First-principles data

r²SCAN with semicore states predicts that an O atom (bonded to 2 In and 2 Zn at 2.06 to 2.37 Å) in amorphous In-Ga-Zn-O (In:Ga:Zn = 2:1:3) (quenched, defect-free, sample ID 2) (remark: such values missed their lab check; a learned potential made the glass) has a ¹⁷O quadrupolar coupling constant C_Q of 2.67 MHz. LAK on r²SCAN geometries predicts that an O atom (bonded to 1 In, 1 Ga and 1 Zn at 1.83 to 2.10 Å) in InGaZnO$_4$ quenched into the amorphous state at 3 K ps⁻¹ (quenched, defect-free, sample ID 8) (remark: such values missed their lab check; a learned potential made the glass) has a ¹⁷O quadrupolar coupling constant C_Q of 5.04 MHz. HSE06 on r²SCAN geometries predicts that an O atom (bonded to 2 Ga and 1 Zn; 2.76 Å from the defect) at an O vacancy holding one H (charge -1; as H on metal; the missing O was bonded to 3 Ga; nearest metals Ga at 1.4 Å, Zn at 2.0 Å, Ga at 2.3 Å, Zn at 3.0 Å and Ga at 3.2 Å) in amorphous In-Ga-Zn oxide (In:Ga:Zn = 1:2:1) (remark: such values missed their lab check; a learned potential made the glass; metals trap two of the electrons, and in HSE06 such forms are almost never as stable as charge +1) has a ¹⁷O quadrupolar coupling constant C_Q of 5.30 MHz. r²SCAN with semicore states gives an O atom (bonded to 3 Ga at 1.82 to 1.91 Å) in non-crystalline Ga$_2$O$_3$ (quenched, defect-free, sample ID 3) (remark: such values missed their lab check; a learned potential made the glass) a ¹⁷O quadrupolar coupling constant C_Q of 3.79 MHz. LAK on r²SCAN geometries gives an O atom (bonded to 1 In, 1 Ga and 2 Zn; 2.71 Å from the defect) at an O vacancy holding two H (charge 0; as two H on metals; the missing O was bonded to 2 In and 2 Ga; nearest metals Ga at 1.7 Å, Ga at 2.2 Å, In at 2.4 Å, In at 2.4 Å and Zn at 3.6 Å) in amorphous In-Ga-Zn-O (In:Ga:Zn = 4:2:3) (remark: such values missed their lab check; a learned potential made the glass) a ¹⁷O quadrupolar coupling constant C_Q of -1.70 MHz. DFT-r2SCAN predicts that an O atom (bonded to 2 In, 1 Ga and 1 Zn; 3.16 Å from the defect) at an O vacancy holding one H (charge -1; as H on metal; the missing O was bonded to 3 In; nearest metals In at 1.9 Å, In at 2.2 Å, In at 2.4 Å, In at 2.5 Å and Ga at 3.6 Å) in amorphous In-Ga-Zn-O (In:Ga:Zn = 5:1:6) (remark: such values missed their lab check; a learned potential made the glass; it may ionize in a larger cell; metals trap two of the electrons, and in HSE06 such forms are almost never as stable as charge +1; includes a lasting rearrangement of the glass) has a ¹⁷O quadrupolar coupling constant C_Q of -2.81 MHz and a quadrupolar asymmetry parameter η$_Q$ of 0.80. DFT-r2SCAN gives an O atom (bonded to 1 In and 2 Zn; to 1 In and 3 Zn without the defect; 2.16 Å from the defect) at an O vacancy (charge +2; the missing O was bonded to 4 Zn; nearest metals Zn at 1.9 Å, Zn at 2.3 Å, Zn at 2.3 Å, Zn at 2.6 Å and Zn at 3.1 Å) in amorphous indium zinc oxide with an atomic In:Zn ratio of 1:5 (remark: such values missed their lab check; a learned potential made the glass) a ¹⁷O quadrupolar coupling constant C_Q of 3.55 MHz and a quadrupolar asymmetry parameter η$_Q$ of 0.06. DFT-r2SCAN gives an O atom (bonded to 1 In and 2 Ga; 2.85 Å from the defect) at an O vacancy holding two H (charge 0; as two H on metals; the missing O was bonded to 2 In and 1 Ga; nearest metals In at 1.8 Å, Ga at 1.8 Å, In at 2.3 Å, Ga at 3.1 Å and Ga at 3.2 Å) in amorphous In-Ga-Zn oxide (In:Ga:Zn = 1:3:2) (remark: such values missed their lab check; a learned potential made the glass) a ¹⁷O quadrupolar coupling constant C_Q of 4.82 MHz and a quadrupolar asymmetry parameter η$_Q$ of 0.31. HSE06 on r²SCAN geometries gives an O atom (bonded to 2 In and 1 Ga; 2.77 Å from the defect) at an O vacancy holding two H (charge 0; as two H on metals; the missing O was bonded to 1 In and 3 Ga; nearest metals Ga at 2.1 Å, Ga at 2.1 Å, In at 2.3 Å, Ga at 2.8 Å and In at 3.5 Å) in amorphous indium gallium oxide with an atomic In:Ga ratio of 1:5 (remark: such values missed their lab check; a learned potential made the glass) a ¹⁷O quadrupolar coupling constant C_Q of 5.21 MHz. HSE06 on r²SCAN geometries gives an O atom (bonded to 2 In, 1 Ga and 1 Zn; to 1 In, 1 Ga and 1 Zn without the defect; 3.01 Å from the defect) at an O vacancy holding two H (charge 0; as two H on metals; the missing O was bonded to 1 In, 1 Ga and 2 Zn; nearest metals Zn at 1.9 Å, Ga at 1.9 Å, Zn at 2.2 Å, In at 2.8 Å and Ga at 3.4 Å) in amorphous In-Ga-Zn-O (In:Ga:Zn = 3:1:2) (remark: such values missed their lab check; a learned potential made the glass) a ¹⁷O quadrupolar coupling constant C_Q of 4.74 MHz. HSE06 on r²SCAN geometries predicts that an O atom (bonded to 2 In and 2 Zn at 1.95 to 2.17 Å) in amorphous indium zinc oxide with an atomic In:Zn ratio of 1:1 (quenched, defect-free, sample ID 2) (remark: such values missed their lab check; a learned potential made the glass) has a ¹⁷O quadrupolar coupling constant C_Q of 1.86 MHz. HSE06 on r²SCAN geometries predicts that an O atom (bonded to 1 In and 2 Ga; 3.11 Å from the defect) at an O vacancy holding two H (charge +2; as one H on metal and a hydroxyl; the missing O was bonded to 1 In and 2 Ga; nearest metals Ga at 1.8 Å, In at 2.1 Å, Ga at 2.2 Å, In at 3.3 Å and Ga at 3.6 Å) in amorphous indium gallium oxide with an atomic In:Ga ratio of 1:2 (remark: such values missed their lab check; a learned potential made the glass; the structure isn't a minimum in HSE06) has a ¹⁷O quadrupolar coupling constant C_Q of 6.32 MHz. HSE06 on r²SCAN geometries gives an O atom (bonded to 2 Ga and 2 Zn; to 2 Ga and 1 Zn without the defect; 3.42 Å from the defect) at an O vacancy holding two H (charge +2; as one H on metal and a hydroxyl; the missing O was bonded to 2 Ga and 2 Zn; nearest metals Ga at 1.8 Å, Zn at 2.2 Å, Ga at 2.3 Å, Zn at 2.5 Å and Ga at 3.2 Å) in amorphous gallium zinc oxide with an atomic Ga:Zn ratio of 5:1 (remark: such values missed their lab check; a learned potential made the glass) a ¹⁷O quadrupolar coupling constant C_Q of -2.94 MHz. LAK on r²SCAN geometries predicts that an O atom (bonded to 2 In and 1 Ga; to 3 In without the defect; 2.27 Å from the defect) at an O vacancy (charge +2; the missing O was bonded to 1 In and 2 Ga; nearest metals Ga at 2.0 Å, Ga at 2.1 Å, In at 2.2 Å, Ga at 3.2 Å and In at 3.2 Å) in amorphous indium gallium oxide with an atomic In:Ga ratio of 3:1 (remark: such values missed their lab check; a learned potential made the glass) has a ¹⁷O quadrupolar coupling constant C_Q of 5.44 MHz. LAK on r²SCAN geometries predicts that an O atom (bonded to 3 In; to 3 In and 1 Ga without the defect; 3.63 Å from the defect) at an O vacancy (charge +2; the missing O was bonded to 2 In and 1 Ga; nearest metals In at 2.2 Å, Ga at 2.3 Å, In at 2.6 Å, In at 3.0 Å and Ga at 3.4 Å) in amorphous In-Ga-Zn-O (In:Ga:Zn = 3:2:1) (remark: such values missed their lab check; a learned potential made the glass; the sign means little, as η is near 1) has a ¹⁷O quadrupolar coupling constant C_Q of 4.14 MHz. HSE06 on r²SCAN geometries gives an O atom (bonded to 4 In; 2.65 Å from the defect) at an O vacancy holding one H (charge +1; as H on metal; the missing O was bonded to 3 In; nearest metals In at 1.9 Å, In at 2.2 Å, In at 2.8 Å, In at 3.3 Å and In at 3.6 Å) in amorphous In-Ga-Zn-O (In:Ga:Zn = 10:1:1) (remark: such values missed their lab check; a learned potential made the glass) a ¹⁷O quadrupolar coupling constant C_Q of 2.50 MHz.